Computed values

Rb3PmSm2S6 in C2/m, monoclinic was studied in r2SCAN+rVV10, where its energy spacing of the two uppermost valence bands equals 0.00 eV.
NaRhF4 in P21/c was studied in r2SCAN, where its energy spacing of the two uppermost valence bands equals 0.00 eV.
Within r2SCAN+rVV10, C10H18O2 in P2_1, monoclinic is found to have an energy spacing of the two uppermost valence bands of 0.00 eV.
Ag2InAsS4 in P1 was studied in r2SCAN, where its energy spacing of the two uppermost valence bands equals 0.27 eV.
RbTl2I3 in I4/mmm, tetragonal was studied in r2SCAN+rVV10, where its energy spacing of the two uppermost valence bands equals 0.11 eV.
Ba3Ca2(PO4)3F in P6_3/m, hexagonal was studied in r2SCAN, where its energy spacing of the two uppermost valence bands equals 0.00 eV.
Within r2SCAN, Sr3Ca4Sn4 in Immm, orthorhombic is found to have an energy spacing of the two uppermost valence bands of 0.11 eV.
Within r2SCAN, AuSc3O6 in P-1, triclinic is found to have an energy spacing of the two uppermost valence bands of 0.41 eV.